First-principles data

Within rev-vdW-DF2//r2SCAN+rVV10, Cl2 adsorbed on bare monoclinic ZrO2(-111) (coverage 0.75 per nm², intact) (remark: not checked against measurements; at best metastable, as a reacted form is lower in r2SCAN+rVV10) is found to have an adsorption energy (negative if bound) of -0.66 eV.
the gas-phase conversion of MoOCl4 to MoO(SiH3)Cl3 via silylation by SiH4 with release of HCl was studied in PBE0-D3(BJ)//ωB97X-D3(BJ) (remark: not checked against measurements), where its enthalpy of reaction at 298 K equals 23.1 kJ/mol.
Within PBEsol on HSE06 geometries, O on C's site next to interstitial H in 4H-SiC (space group P63mc) (4H polytype, charge 0, spin 1/2, on the quasi-cubic site of C, about C1 symmetry, nucleus: Si with 4 C at 1.86 to 1.89 Å, 2.93 Å from the atom with the most spin) (remark: this charge is never the stable one; the isotropic part lacks core polarization) is found to have an isotropic part of the ²⁹Si hyperfine tensor of -17.3 MHz and a silicon-29 dipolar hyperfine coupling constant (A∥ − A_iso)/2 of -2.06 MHz.
a substitutional chlorine impurity (Cl_O) in amorphous In-Ga-Zn-O of composition In:Ga:Zn = 4:2:3 (first shell of the O site before the defect is introduced: Zn at 2.08 Å, In at 2.11, 2.18 and 2.21 Å) was studied in DFT-r2SCAN (remark: a learned potential made the glass; not checked against measurements; one site in one model; in a larger cell the conduction band may take its electrons), where its transition level (+/−) below Ec equals -1.04 eV.
Within PBE0-D3(BJ), the gas-phase reaction GeMe3(CF3) → GeMe3 + CF3 is found to have a length of the Ge-C bond to the dissociating ligand before dissociation of 2.009 angstrom, a total Wiberg-Mayer bond order to the leaving ligand of 0.80, a relaxed force constant of the bond that breaks of 228 N/m, a total Bader charge of the departing ligand in the reactant complex of -0.53 e and a vertical electronic dissociation energy (unrelaxed fragments) of 360 kJ/mol.
SiF3I* → SiF2I* + F* on the Si/Ti-terminated C54-TiSi2(131) surface (lattice parameters a < b < c) was studied in optB88-vdW//rev-vdW-DF2 (remark: not checked against measurements), where its ΔE of reaction with adsorbates at infinite separation equals -1.89 eV.
an antiparallel bilayer of boron phosphide on WS2 in AbA Ac stacking (sites lettered from the bottom, anions in capitals, strained to a common lattice) was studied in rev-vdW-DF2 (remark: not checked against measurements; sensitive to the choice of valence shells), where its energy relative to AbA Ba stacking equals 25.33 meV per unit cell and its spacing of the atomic planes bounding the van der Waals gap equals 3.675 angstrom.
Within r2SCAN-D4//ωB97X-D3(BJ), the formation of PtOCl2(CO) and N2 from PtCl2(CO) and N2O by gas-phase O-atom transfer (remark: the same calculation in ωB97M-V missed its lab check on activation energies; strong spin-orbit coupling is left out) is found to have a ΔH‡ (298 K, singlet path, vs. separated reactants) of 90.7 kJ/mol.